Within r2SCAN+rVV10, one HCl molecule on free-standing graphene with a ten-atom hole (two fused rings) whose 8 rim atoms each carry one H (in its physisorption well) is found to have a shortest distance from the molecule's Cl to the sheet's H of 2.96 Å, a Cl-H bond length in the molecule of 1.288 Å, a largest displacement of an atom of the sheet of 0.60 Å and a net spin moment of 0.00 μB.